With rev-vdW-DF2, we obtain for rhombohedral CuPbSTe (space group R3m) a density of 7.188 g/cm³, a mean distance to the nearest neighbour of 2.430 Å, a lattice constant a of 3.481 Å, a lattice constant c of 28.43 Å and a mean distance from the Cu site to its 3 nearest neighbours of 2.216 Å.

Calculations on monoclinic MgZnZr2O6 (space group Cm) with r2SCAN meta-GGA yield a density of 5.552 g/cm³, a mean distance to the nearest neighbour of 2.046 Å, a lattice constant a of 12.84 Å, a lattice constant b of 3.211 Å, a lattice constant c of 5.345 Å and a β of the conventional cell of 92.57 °.